Compound	Space group	Functional	Remark	Formation energy from the elements [eV atom⁻¹]
Pb$_2$ZrHfO$_6$	P4mm	r²SCAN	doubtful: it includes the strain energy of another functional's geometry	-2.80
Fe$_2$AlB$_2$ MAB phase	-	r²SCAN	doubtful: it includes the strain energy of another functional's geometry	-0.32
Lu$_3$Sc$_5$Se	P$\bar{6}$2m	GGA-PBE	-	-0.35
Ni$_6$Li$_6$Zn$_2$SnGe	Fmm2	LDA	-	-0.21
AsSbSe$_3$	Pnma	PBE+D3(BJ)	-	-0.18
ZnTlScO$_4$	R3m	SevenNet-l3i5+D3(BJ) (machine-learned potential)	-	-1.91
RuIrSi$_4$	R$\bar{3}$m	GGA-PBEsol	-	-0.44
Hf$_2$ZrCN$_2$	P$\bar{3}$m1	SevenNet-0 (machine-learned potential)	-	-1.53
Hf$_2$ZrTiO$_8$	C2/m	r2SCAN+rVV10	doubtful: it includes the strain energy of another functional's geometry	-3.68
Pd2Ni2SiGe3	Pm	PW91	-	-0.34
Y2GaPb2As	Amm2	GGA-PBE	-	-0.51
NaInClI	P4/mmm	PET-MAD-S 1.6 (machine-learned potential)	-	-1.21
SiGe	Cc	GGA-PBEsol	-	0.01
LaTiPb	P6$_3$/mmc	MACE-MPA-0 (machine-learned potential)	-	-0.10
Ba$_2$PbSnO$_6$	Fm$\bar{3}$m	RPBE	-	-1.73
Sn$_2$CGe	P3m1	r²SCAN	doubtful: it includes the strain energy of another functional's geometry	0.63
CdMgSSe	P3m1	PET-OMAD-S (machine-learned potential)	-	-0.96
tungsten phosphide (WP)	P$\bar{6}$m2	r²SCAN	doubtful: it includes the strain energy of another functional's geometry	-0.43
Ba2NaReO6	Fm-3m	GGA-PBEsol	-	-2.39
VHfTaS6	P3m1	LDA	doubtful: it includes the strain energy of another functional's geometry	-1.26
InAl$_2$PAs$_2$	Imm2	GGA-PBE	-	-0.43
palladium dioxide (PdO$_2$)	I4$_1$/amd	GGA-PBE	doubtful	-0.20
cubic barium bismuthate	Fm$\bar{3}$m	MACE-MPA-0 (machine-learned potential)	doubtful: this method may have relaxed the cell to another structure than the given one	-1.96
Bi$_2$Sb$_2$S$_3$Se$_3$	R3m	PBE+D3(BJ)	-	-0.35
Zr2HfSiO8	Cmm2	MACE-MPA-0 (machine-learned potential)	-	-3.27
Zr$_2$SSe$_3$	P3m1	PBE+D3(BJ)	-	-1.42
PbZnTiO4	I4mm	MACE-MPA-0 (machine-learned potential)	doubtful: it includes the strain energy of another functional's geometry	-1.74
Eu$_5$Sn$_2$P$_6$	Pbam	PBE+U	-	-0.88
Sc$_3$In$_2$N$_5$	I4/mmm	GGA-PBE	-	-0.97
ScGa2AlS6	R3	GGA-PBE	doubtful: it includes the strain energy of another functional's geometry	-0.96
InAg$_3$O$_2$	Cmme	r2SCAN+D4	-	-0.25
ZrNbN$_2$	P$\bar{3}$m1	GGA-PBEsol	-	-1.34